First-principles data

chromium titanium zirconium nitride CrTi2ZrN4 (space group No. 160), C incorporated on the N sublattice (next to 3 Cr and 3 Ti), 1 in every 16 substituted by PBEsol → energy of substitution 1.60 eV